DFT results

With r2SCAN+rVV10, we obtain for a single tungsten adatom on a bare NiAl(110) surface (remark: this method missed its lab check on metal adatoms) an adsorption energy relative to the free atom (negative = bound) of -4.213 eV.

Calculations on an O atom (bonded to 2 In and 1 Ga; 3.54 Å from the defect) at an O vacancy (charge 0; the missing O was bonded to 3 In and 1 Ga; nearest metals In at 2.0 Å, In at 2.1 Å, In at 2.1 Å, Ga at 2.3 Å and Ga at 4.0 Å) in amorphous In-Ga-O with In:Ga = 2:1 with r2SCAN meta-GGA (remark: such values missed their lab check; a learned potential made the glass; it may ionize in a larger cell) yield a ¹⁷O C_Q of 4.97 MHz and a η_Q of 0.13.